intermetallic Au<sub>8</sub>Ag<sub>3</sub> (C2/m, monoclinic) | DFT-PBEsol | density of states within about 0.4 eV of the Fermi energy 0.275 states/eV per atom | G<sub>VRH</sub> 29.98 GPa | Hill-averaged Young's modulus 84.63 GPa | polycrystalline Poisson's ratio ν (Hill average) 0.411 | polycrystalline longitudinal elastic wave velocity v<sub>l</sub> 3.425 km/s | isotropic aggregate V<sub>S</sub> 1.329 km/s
intermetallic Y<sub>6</sub>Rh<sub>4</sub>Zn<sub>3</sub>Au<sub>3</sub> (Amm2, orthorhombic) | DFT-PBEsol | density of states within about 0.4 eV of the Fermi energy 0.657 states/eV per atom | energy relative to the composition-weighted average of Y<sub>3</sub>Rh<sub>2</sub>Au<sub>3</sub> and Y<sub>3</sub>Rh<sub>2</sub>Zn<sub>3</sub> in their P-62m forms -11.65 meV/atom
ZrBi (P213), (001) surface, 8.6 Å film | r²SCAN+rVV10+SOC | density of states within about 0.4 eV of the Fermi energy 0.608 states/eV per atom
Y4SiPTe2 (P2/m, no. 10), In_Si, 1 of 4 replaced | r²SCAN+SOC | density of states within about 0.4 eV of the Fermi energy 0.286 states/eV per atom